DFT results

Calculations on ZrTi6Sn3Si (space group R3m) with PET-OMAD-S (machine-learned potential) yield a cell volume per atom of 18 Å^3/atom.
With rev-vdW-DF2, we obtain for Bi₂SeSCl₂ (space group Pmc2₁) (remark: doubtful) an orientationally averaged effective hole mass (harmonic average) of 2.440 m₀.
Calculations on the (11-20) surface of HfTeH2 (space group R3m) (8.9 Å film) with DFT-PBEsol yield a computed bandgap of 0.8 eV.
With HISS+SOC, we obtain for Bi₂O₂Te (space group I4/mmm) a computed energy of the lowest unoccupied state relative to the highest occupied state of 0.160 eV.
Calculations on the S_O defect (site 2 of 8) in W₃AlO₈ (space group P-1) (1 in 32) with mBEEF (remark: doubtful: it includes the strain energy of another functional's geometry) yield a substitutional energy of 4.7 eV.
Calculations on the P_Si defect (site 2 of 5) in Sn₂Si₅ (space group C2/m) (1 in 30) with DFT (LDA) yield a computed energy of the lowest unoccupied state relative to the highest occupied state of 0.000 eV.
Calculations on the Inᵢ⁰ defect in In₇Sn₂ (space group P-31m) (27-atom cell) with DFT-PBEsol yield an average DOS within approximately ±0.4 eV of the Fermi level of 0.476 states/eV per atom.
Calculations on the Y_Lu⁰ defect in La₂YLuO₆ (space group P2₁/c) (40-atom cell) with SCAN+rVV10 yield a computed largest Eg near the Fermi energy of 4.982 eV and a computed energy of the lowest unoccupied state relative to the highest occupied state of 4.982 eV.